hexagonal C2 In1 Si1 Ti4 (P-6m2), (11-20) face, 7.7 Å film; HSE06 hybrid DFT; density of states within about 0.2 eV of the Fermi energy 0.308 states/eV per atom
Ga2 Ir1 O6, (010)-oriented slab, about 10 Å thick (on the ordered crystal's own axes), with S for the outermost O; GGA-PBEsol; density of states within about 0.2 eV of the Fermi energy 0.550 states/eV per atom; spin polarization P close to the Fermi level 0.10 %; max. atomic spin moment ms 0.091 μB
RhNiAl2, (110) film, about 12 Å thick, with Co for the outermost Al; HSE06 hybrid DFT; density of states within about 0.2 eV of the Fermi energy 0.241 states/eV per atom; spin polarization P close to the Fermi level 28.42 %; max. atomic spin moment ms 2.442 μB
hexagonal Cu1 In1 (P6/mmm), (10-10) face, 10.7 Å film; GGA-PBEsol (remark: doubtful); density of states within about 0.2 eV of the Fermi energy 0.425 states/eV per atom
L21 NbNi2Sn; GAM; density of states within about 0.2 eV of the Fermi energy 0.635 states/eV per atom; mean carrier speed at the Fermi energy 3.752 10⁵ m/s
Ir3Co4 (P-1), (010) surface, 10.4 Å film; r2SCAN meta-GGA; density of states within about 0.2 eV of the Fermi energy 1.143 states/eV per atom; spin polarization P close to the Fermi level -22.76 %; max. atomic spin moment ms 2.041 μB
MgNi (P63/mmc), (10-10) surface, 12.9 Å film; GGA-PBEsol; density of states within about 0.2 eV of the Fermi energy 0.636 states/eV per atom
Ni3 Rh2, (001)-oriented slab, about 13 Å thick ({110} on the underlying cubic axes), with Pt for the outermost Ni; HSE06 hybrid DFT; density of states within about 0.2 eV of the Fermi energy 0.409 states/eV per atom; spin polarization P close to the Fermi level -54.23 %; max. atomic spin moment ms 1.309 μB